Task: estimate the RPBE//rev-vdW-DF2 result for the reaction SiH3Cl* → SiH2Cl* + H* on Si-terminated PtSi(011) (axes b < a < c) precovered with 3.8 CH3 per nm² (1.58 nm² cell).
Answer: reverse activation energy relative to the separately adsorbed products 1.39 eV